Calculated properties

URbO<sub>3</sub>I in P2<sub>1</sub>/m, #11 by r²SCAN+rVV10 -> shortest U–O distance 1.81 Å, shortest Rb–O distance 2.79 Å, shortest O–I distance 3.26 Å
Au<sub>2</sub>Cu<sub>2</sub>Sb in P4/mbm, #127 by DFT-r2SCAN -> ε″ (interband, 0.5 eV) 47, ε″ (interband, 0.75 eV) 52, ε″ (interband, 1 eV) 57, ε″ (interband, 1.25 eV) 50, ε″ (interband, 1.5 eV) 36, ε″ (interband, 2 eV) 20
FeKP<sub>2</sub>O<sub>7</sub> in P2<sub>1</sub>/c, #14 by r²SCAN+U -> energy above the hull (EAH) 0.0 meV atom⁻¹, crystal density 3.05 g/cm³
NbFe<sub>2</sub>Ba<sub>3</sub>O<sub>9</sub> in P-3m1, #164 by DFT-HSE06 -> largest magnitude of the magnetisation integrated over one Fe-centred atomic sphere 3.87 μ_B
Zn<sub>9</sub>Pd<sub>2</sub>La<sub>3</sub> in Immm, #71 by DFT-r2SCAN -> resistivity–mean free path product along the worst axis 33.0 ×10⁻¹⁶ Ω m²
CrTa<sub>4</sub> in I4/m, #87 by DFT-r2SCAN -> mean imaginary dielectric constant ε₂ due to interband transitions at wavelengths of 800 to 2500 nm 44
Hf<sub>2</sub>YP<sub>3</sub> in P-3m1, #164 by DFT-r2SCAN -> D(E<sub>F</sub>) with spin-orbit interaction 0.30 per eV per atom, cohesive energy E<sub>c</sub> including the spin-orbit interaction 5.93 eV per atom
HfSc<sub>2</sub>Rb<sub>3</sub>Te<sub>6</sub> in C2/m, #12 by r²SCAN+rVV10 -> ΔH<sub>f</sub> -1.33 eV per atom
AlInO<sub>3</sub> in P6<sub>3</sub>/mmc, #194 by r²SCAN shifted to the HSE06 gap -> threshold energy for direct absorption of 1 per micrometer 4.40 eV, calculated blueshift of the absorption onset from the bandgap 0.34 eV, threshold energy for direct absorption of 10 per micrometer 5.53 eV, direct absorption coefficient at 589 nm 0.00 per μm, ideal solar cell efficiency η (thickness L = 0.5 μm, direct absorption) 0.0 %
V<sub>3</sub>FeS<sub>6</sub> in P6<sub>3</sub>22, #182 by DFT-HSE06 -> calculated band gap 0.55 eV
C<sub>2</sub>H<sub>3</sub>Cd<sub>2</sub>N<sub>3</sub>O<sub>5</sub>S in C2/c, #15 by r²SCAN+rVV10 shifted to the HSE06 gap -> n<sub>∞</sub> 1.72, electronic dielectric constant 2.94, refractive index at 589 nm 1.74, Δn (long-wavelength limit) 0.107, optical birefringence at 589 nm 0.114, constringence 50
Na2Ni3Se4 in Fmmm by DFT-HSE06 -> calculated band gap 1.09 eV
TmFe2O4 in C2/m by r²SCAN+U -> ε″ (interband, 3 eV) 0.75, ε″ (interband, 5 eV) 2.3
MgRhOsO6 in P42nm, 189Os Mössbauer spectrum by DFT-r2SCAN -> Os IS (vs. 189Ir source) -1.25 mm/s
Au<sub>10</sub>CaBa in Pmmm, #47 by DFT-r2SCAN -> mean imaginary dielectric constant ε₂ due to interband transitions at wavelengths of 800 to 2500 nm 20
ZnPt<sub>2</sub>Hf in Pmmn, #59 by DFT-r2SCAN -> ΔH<sub>f</sub> -0.99 eV per atom